Calculated properties

formula, symmetry, method, shear modulus [GPa], Young's modulus [GPa]
Ce2HfN3, No. 164, DFT (r2SCAN), 114, 279